compound	symmetry	system	method	relaxed d_1,2 (top layer = 1) [Å]	relaxed d_2,3 (top layer = 1) [Å]	relaxed d_3,4 (top layer = 1) [Å]
CoSi2	Fm-3m	free-standing 1.23 nm thick (111) film, 12 atomic layers, both faces Si-terminated and cut 0.77 Å above the next Co layer, with 8.2 O atoms/nm² adsorbed in an ordered layer on the top face	r2SCAN	0.757	0.819	1.473